DFT results

B₅N₂P₂As (space group R3m, no. 160) by r2SCAN → lowest optical-branch frequency at the BZ center (negative for an imaginary mode) 141.5 cm-1
B2 LaIn by r2SCAN → incompressibility 51 GPa
Cs₂Rb₂Li₂BiSb (space group Pm, no. 6) by SevenNet-l3i5+D3(BJ) (machine-learned potential) (remark: doubtful: it relaxed to a cell whose proportions differ from the given one's by over 8%) → enthalpy of formation -0.41 eV atom⁻¹
Ga₅P₂AsSb₂ (space group I-4m2, no. 119) by PBEsol → GH 39.74 GPa, Hill-averaged Young's modulus 99.29 GPa, elastic stiffness coefficient c11 127.6 GPa, elastic stiffness coefficient c12 23.61 GPa, elastic stiffness coefficient c13 47.18 GPa